substitutional Ta at the Ni site 0.2 Å below the Al/Ni-terminated NiAl(110) surface; r2SCAN+rVV10 on rescaled rev-vdW-DF2 geometries (remark: the same calculation in rev-vdW-DF2 missed its lab check on pure metals); E_sub (Ta from Ta(s), Ni to FM Ni(s)) 2.12 eV; solute segregation energy (zero at the corresponding site 4.2 Å deep, negative where this site is more stable) -0.69 eV